DFT results

crystal, functional, interface energy E_int [J m-2]
c-BN(001)/YRh5 interface, DFT (r2SCAN), 2.83
Ge(110)/TiH2 interface, DFT (r2SCAN), 1.03